reaction Ru(cod)(CO)3(g) + 19 N2O(g) → Ru(s) + 11 CO2(g) + 6 H2(g) + 19 N2(g), cod: 1,5-cyclooctadiene
functional: r2SCAN+rVV10//rev-vdW-DF2
remark: this method missed its lab check, putting depositions too far uphill
ΔE_elec of reaction: -45.13 eV
free energy of reaction, ΔG_r, at 200 °C and a partial pressure of 1 bar for each gas: -57.72 eV
free energy of reaction, ΔG_r, at 300 °C and a partial pressure of 1 bar for each gas: -59.94 eV
free energy of reaction, ΔG_r, at 400 °C and a partial pressure of 1 bar for each gas: -62.20 eV

the reaction [ScBr3]2(g) → 2 ScBr3(s)
functional: rev-vdW-DF2
remark: this method missed its lab check, putting depositions too far uphill
ΔE_elec of reaction: -2.66 eV
free energy of reaction, ΔG_r, at 200 °C and a partial pressure of 1 bar for each gas: -1.45 eV
free energy of reaction, ΔG_r, at 300 °C and a partial pressure of 1 bar for each gas: -1.22 eV
free energy of reaction, ΔG_r, at 400 °C and a partial pressure of 1 bar for each gas: -0.98 eV